Computed values

According to r²SCAN on r²SCAN+rVV10 geometries, a surface Mo atom (bonded to 10 Mo, and to O of the adsorbate; 0.1 Å above the adsorbate-free surface's top heavy atom; one of 5 alike) beside reacted MeSO3H (split into CH3OS (on Mo), O (on Mo) and OH (on Mo)) on pristine molybdenum (110) substrate (adsorbed at an areal density of 0.89/nm²) (remark: other products may be lower) has a Bader charge on Mo in the ground state of 0.33 e, a Mo Bader charge (core-hole state, incl. hole charge) of -0.12 e and a spread of the Mo 3d5/2 initial-state shifts across like atoms (highest minus lowest) of 0.24 eV.